Calculated properties

clean, distorted cubic TaN(100) surface, As atom (in AsH2; bonded to 2 H, and to 2 Ta of the surface) of reacted AsH3 (split into AsH2 (on Ta) and H (on Ta)), coverage 0.65 per nm² by r2SCAN+rVV10 (remark: the thin slab distorts; the surface is metastable, as it has a lower form; other products may be lower) -> minimum As–H bond length 1.50 Å, largest bond length d(As–H) 1.51 Å, As–Ta bond length to the surface 2.69 Å, vertical distance above the highest heavy atom of the adsorbate-free surface 1.7 Å